First-principles data

compound, symmetry, case, theory, remark, "d_min(S–X) at the site nearest the fault plane, X = any neighboring atom [Å]", "distance between S and its closest neighboring atom, far from the fault [Å]"
titanium, "P6_3/mmc, No. 194", S substituting for Ti at the unstable stacking fault for 1/3[-12-10] slip on (10-10), DFT (r2SCAN), this method probably overstates the magnetism, 2.368, 2.595